First-principles data

* ScTiP2 (space group I41/amd): r²SCAN ΔH<sub>f</sub> -1.4 eV per atom
* SrCa<sub>2</sub>SSe<sub>2</sub> (space group Immm): r²SCAN Γ-point frequency of the computational cell's topmost phonon branch 234.6 cm⁻¹, energy relative to the composition-weighted average of Sr<sub>3</sub>SSe<sub>2</sub> and Ca<sub>3</sub>SSe<sub>2</sub> in their Immm forms 14.72 meV per atom
* 3R-copper indium oxide, +1.5% uniaxial strain along [11-20]: HSE06 calculated smallest direct gap 2.620 eV, strain energy E<sub>s</sub> 1.381 meV per atom, tension-positive uniaxial stress 2.141 GPa
* LaBrI2 (space group Cmcm): rVV10 bulk modulus K 22 GPa
* ScAuO (space group P4/nmm): r²SCAN cell volume per atom 15 Å^3/atom
* Ti2Mo (space group I4/mmm): r²SCAN DOS within ~0.2 eV of E<sub>F</sub> 1.535 states/eV per atom, mean magnitude of the group velocity on the Fermi surface 2.753 10⁵ m/s, orientationally averaged unscreened plasma frequency 5.039 eV, Drude plasma frequency for light polarized in the basal plane 5.484 eV, intraband plasma frequency ω<sub>p</sub> (E ∥ c) 4.004 eV, (ρλ)_avg over directions 6.561 10⁻¹⁶ Ω m²
* Rb<sub>4</sub>Na<sub>2</sub>AsP (space group P-6m2): r²SCAN ΔH<sub>f</sub> -0.4 eV per atom
* GaInF<sub>4</sub> (space group C2/c): PET-MAD-S 1.6 (machine-learned potential) bulk modulus K 43 GPa
* ullmannite-type IrBiTe: r²SCAN bulk modulus K 120 GPa
* SrLa<sub>2</sub>Hg<sub>3</sub> (space group P4/mmm): HSE06 min. optical phonon freq. at Γ (imag. as negative) 40.29 cm⁻¹
* NaYAs<sub>2</sub>O<sub>7</sub> (space group C2), +1% uniaxial strain along [100]: r²SCAN cell volume per atom 14 Å^3/atom
* In<sub>4</sub>Se<sub>3</sub>S (space group R3m), +0.5% uniaxial strain along [11-20]: MACE-MPA-0+D3(BJ) (machine-learned potential) cell volume per atom 29 Å^3/atom
* CoNiAgCu (space group Pmm2): r2SCAN+rVV10 cell volume per atom 13 Å^3/atom
* WMoO<sub>6</sub> (space group R3m), at 2 GPa: N12 cell volume per atom 14 Å^3/atom
* SrCdSn2O6 (space group R3): r²SCAN static relative permittivity 11
* BaPdZn2 (space group R-3m), +1.2% biaxial strain in the (0001) plane: PET-OMAD-S (machine-learned potential) cell volume per atom 24 Å^3/atom